Simulation summary

YFe4B (P6/mmm, no. 191) was studied in r²SCAN, where its incompressibility equals 152 GPa. magnesium tetraphosphide (P21/c, no. 14) was studied in r²SCAN, where its incompressibility equals 64 GPa. Within r²SCAN, Li4ScF7 (F-43m, no. 216) is found to have an incompressibility of 59 GPa. Within r²SCAN, Sc3Ni8Ag (R3m, no. 160) is found to have an incompressibility of 159 GPa. Ca2AlVO5 (Ima2, no. 46) was studied in r²SCAN, where its incompressibility equals 146 GPa. Within r2SCAN+rVV10, GaSe2 (P-1) is found to have an incompressibility of 23 GPa. Sc3Fe7B2 (R-3m, no. 166) was studied in r²SCAN, where its incompressibility equals 146 GPa. Within r²SCAN, Sc4AsS3 (I4/mmm, no. 139) is found to have an incompressibility of 101 GPa.